DFT results

Within PET-MAD-S 1.6 (machine-learned potential), Zr6Ge2N in P-31m ((11-20) in-plane biaxial strain of +2%) is found to have an elastic strain energy of 7.900 meV atom⁻¹ and an average in-plane stress (tensile positive) of 2.983 GPa. Within BEEF-vdW, MnNi5Pd2 in I4/mmm (using the MnNi5Cu2 cell parameters) is found to have a total magnetic moment per atom of 0.7 μ_B/atom. Within r²SCAN, Ti3Au5 in P4/mmm (+1.5% shear deformation between [001] and [100]) is found to have a DOS near EF (about ±0.2 eV) of 0.595 states/eV per atom, a near-EF spin polarization of 24.29 %, a largest single-site spin moment (m_max) of 0.727 μ_B, an elastic strain energy of 0.829 meV atom⁻¹ and a shearing stress (τ) of 1.048 GPa. Within LDA+SOC, β-WB in Cmcm (+1.6% uniaxial strain along [010]) is found to have a DOS near EF (about ±0.2 eV) of 0.416 states/eV per atom and a mean magnitude of the group velocity on the Fermi surface of 6.250 10⁵ m/s. Sn4PbCdSe6 in C2/m was studied in PBEsol, where its formation energy per atom equals -0.5 eV/atom. CsCl-type lanthanum arsenide was studied in r²SCAN, where its a-axis length equals 3.742 Å, its density equals 6.779 g/cm^3 and its mean nearest-neighbour distance equals 3.240 Å. Within TASK, SrSnSe2 in Pmc21 is found to have a directionally averaged hole effective mass (harmonic mean) of 0.168 m₀. Ti2WFe3 in P4/mmm was studied in MACE-MPA-0 (machine-learned potential), where its cell volume per atom equals 13 Å^3/atom. CAtN in R3m was studied in LDA, where its Hill shear modulus equals 12.47 GPa, its aggregate Young's modulus Y (VRH) equals 31.26 GPa, its elastic constant C11 equals 12.24 GPa, its elastic constant C12 equals 4.77 GPa and its elastic constant C13 equals 1.36 GPa. Ag7Cu in I4/mmm was studied in PBEsol, where its a-axis length equals 4.022 Å, its cell parameter along the c axis equals 15.86 Å, its density equals 10.60 g/cm^3 and its mean nearest-neighbour distance equals 2.795 Å. Within HSE06, Ga7As6Sb in R3m is found to have a calculated electronic band gap of 0.5 eV. Ca2Ru2Zn in Immm was studied in r²SCAN, where its a-axis length equals 4.528 Å, its lattice parameter b equals 4.876 Å, its cell parameter along the c axis equals 9.323 Å, its density equals 5.608 g/cm^3 and its mean nearest-neighbour distance equals 2.679 Å. TiTaSnS6 in Cm was studied in rVV10, where its cell volume per atom equals 21 Å^3/atom. Within MVS, Rh2CoPb in I4/mmm is found to have a total magnetic moment per atom of 0.7 μ_B/atom. Al5As4Sb in I-4 was studied in PET-MAD-S 1.6 (machine-learned potential), where its K0 equals 63 GPa. RhPd in I4_1/amd was studied in PET-OMat-S (machine-learned potential), where its cell volume per atom equals 15 Å^3/atom. Within WC, CoPtAg2Al4 in P4mm is found to have a total magnetic moment per atom of 0.1 μ_B/atom. Ca6SO2Br6 in P-31m was studied in MGGAC, where its conduction-band effective mass equals 0.83 m₀. Within vdW-DF-C09, Pt5Cu7 in Cm ((001) in-plane biaxial strain of -1.5%) is found to have a DOS near EF (about ±0.4 eV) of 0.614 states/eV per atom. Sr2HfPbO6 in R3 was studied in PBEsol, where its density equals 7.737 g/cm^3, its mean nearest-neighbour distance equals 2.158 Å, its a-axis length equals 5.864 Å and its average nearest-neighbor distance at the 6-coordinate Hf site equals 2.068 Å. CaCoNi3O8 in R-3m was studied in HSE06, where its formation energy per atom equals -1.3 eV/atom. Within PBEsol, Ba4TiRuO8 in Cmmm (uniaxially strained by -1.5% along [010]) is found to have a calculated electronic band gap of 0.0 eV. Mg2ZnHgSSe3 in Pm was studied in r²SCAN, where its cell volume per atom equals 25 Å^3/atom. Fe2TlTe3 in Cmcm was studied in PBEsol, where its formation energy per atom equals 0.0 eV/atom. K2LiSb in Cmcm was studied in r²SCAN, where its calculated direct gap Eg,dir equals 1.472 eV. Within TASK, InGaAs2 in Cmmm is found to have a reflectance (589 nm) of 66.92 %, a real part of the complex refractive index at 589 nm of 2.810, an absorption index k at 589 nm of 4.411, a real part of the complex refractive index at 193 nm of 0.626 and an absorption index k at 193 nm of 2.378. Within TM, FeIr3 in I4/mmm is found to have a total magnetic moment per atom of 0.8 μ_B/atom. Within PBE, La3Pd2Ni2Zn4 in Immm is found to have a cell volume per atom of 20 Å^3/atom. InSb5Te9 in P3m1 was studied in r2SCAN+D3(BJ), where its formation energy per atom equals -0.2 eV/atom. Within HSE06, V2MoSe6 in P-6m2 (+2% uniaxial strain along [11-20], other dimensions held) is found to have a total magnetic moment per atom of 0.2 μ_B/atom. DyIBr in P2_1/m (using the LaIBr cell parameters) was studied in TM, where its total magnetic moment per atom equals 1.4 μ_B/atom. AgGaSTe in Ima2 (at 4.5 GPa) was studied in r²SCAN, where its directionally averaged hole effective mass (harmonic mean) equals 0.657 m₀.